First-principles data

GGA-PBEsol predicts that a (10-10) film of Ta2Co3Sn (about 13 Å thick (on the ordered crystal's own axes)) has an E_vac − EF of 4.5 eV. GGA-PBEsol gives Zn₃PtY₃Si₂ (10-10) [#189] (11.7 Å thick film) an E_vac − EF of 3.1 eV.